formula, case, theory, remark, energy to split into supported clusters of 2 and 2 atoms [eV]
Ni_4 adsorbed on NH-for-N substituted TiN(111) (the next N layer fully replaced by NH), "lowest-energy geometry found, no chemical reaction with the support", r²SCAN+rVV10, this method missed its lab check; rests on an intact structure that is metastable against reacting with the surface; an idealized termination, 2.87
cluster of 4 Ru atoms on a MoSe2 monolayer, "lowest-energy geometry found, no chemical reaction with the support", HSE06+D3(BJ)//r²SCAN+rVV10, the same calculation in r2SCAN+rVV10 missed its lab check; rests on an intact structure that is metastable against reacting with the surface, 2.37
a 4-atom Ta cluster on monolayer MoS2, "lowest form found, unreacted with the surface", PBEsol, the same calculation in r2SCAN+rVV10 missed its lab check; a much lower form may have been missed; rests on an intact structure that is metastable against reacting with the surface, 6.59
a 4-atom Ni cluster on α-cristobalite SiO2(101) with 4.9 F per nm², "lowest form found, unreacted with the surface", rev-vdW-DF2, the same calculation in r2SCAN+rVV10 missed its lab check; rests on an intact structure that is metastable against reacting with the surface, 3.55
cluster of 4 Fe atoms on a WSe2 monolayer, "lowest-energy geometry found, no chemical reaction with the support", PBEsol, the same calculation in r2SCAN+rVV10 missed its lab check; rests on an intact structure that is metastable against reacting with the surface, 3.21
cluster of 4 Ir atoms on a WS2 monolayer, "lowest-energy geometry found, no chemical reaction with the support", PBEsol, the same calculation in r2SCAN+rVV10 missed its lab check; rests on an intact structure that is metastable against reacting with the surface, 4.27
a 4-atom W cluster on bare β-Si3N4(0001), "lowest form found, unreacted with the surface", HSE06+D3(BJ)//r²SCAN+rVV10, "the same calculation in r2SCAN+rVV10 missed its lab check; rests on an intact structure that is metastable against reacting with the surface; the surface is metastable, as it has a lower form", -0.40